DFT results

| formula | space group | system | functional | result |
|---|---|---|---|---|
| HI2Y | P6_3/mmc | - | r2SCAN-L | hole mass (harmonic mean over directions) 1.690 m_e |
| C10H22MgN4O16P4 | P-1 | at 8 GPa | DFT (LDA) | hole mass (harmonic mean over directions) 3.505 m_e |
| BaCaO6Zr2 | Amm2 | with the lattice vectors of BaCaTi2O6 | mBJ | hole mass (harmonic mean over directions) 1.504 m_e |
| Cs2KInCl4 | Cm | - | DFT-PBEsol | hole mass (harmonic mean over directions) 0.610 m_e; shear modulus (Hill average) 4.83 GPa; Young's modulus (Hill average) 12.77 GPa; Poisson's ratio (Hill average) 0.323; longitudinal speed of sound in a polycrystal 2.403 km/s |
| Na3TeF | Pm-3m | +1% biaxial strain in the (001) plane | revTPSS | hole mass (harmonic mean over directions) 0.795 m_e; energy relative to the unstrained cell -0.014 meV/atom; mean in-plane stress, positive in tension 0.665 GPa |
| C14H8S6 | P21/c | at 1 GPa | PBEsol+D3(BJ) | hole mass (harmonic mean over directions) 2.080 m_e |
| CdCu2S2Se2Si | C2 | +0.75% shear deformation between [100] and [010] | DFT-PBEsol | hole mass (harmonic mean over directions) 0.332 m_e; energy relative to the unstrained cell 0.140 meV/atom; shear stress 0.297 GPa |
| BNaSe2 | I-42d | - | EV93 | hole mass (harmonic mean over directions) 0.434 m_e |